We ran RPBE//r2SCAN+rVV10 on the reaction O-Y(MeCp)2* + O3 → O-Y(MeCp)(MeCpO3)* (oxidant's insertion; following O-H* + Y(MeCp)3 → O-Y(MeCp)2* + MeCpH; the grafted Y is bonded to one O and one OH of the surface) on α-cristobalite SiO2(101) with 4.9 single silanols per nm² (1.63 nm² cell) (remark: not checked against measurements; an electron probably moves on adsorption; its electronic state is in doubt; the surface has already gained unpaired spins) and found that its adsorption energy before reaction (negative if bound) is -0.45 eV.